| Crystal | Symmetry | Functional | Formation enthalpy [eV/atom] |
|---|---|---|---|
| TaSn3Se8 | P2/m | rVV10 | -0.40 |